[r²SCAN] Ti4N3 (Cmmm, orthorhombic): lowest optical phonon at the zone centre (negative if imaginary) = 220.3 cm⁻¹
[rVV10] TiSn2Se6 (C2/m, monoclinic), uniaxial strain ∥ [010]: -3.6%, transverse dimensions constant: lowest optical phonon at the zone centre (negative if imaginary) = 34.08 cm⁻¹
[HISS] CrB-type VB (Cmcm), -1.6% uniaxial strain along [010]: lowest optical phonon at the zone centre (negative if imaginary) = 245.1 cm⁻¹
[r²SCAN] Al5N2As3 (R3m), at 3 GPa: lowest optical phonon at the zone centre (negative if imaginary) = 52.88 cm⁻¹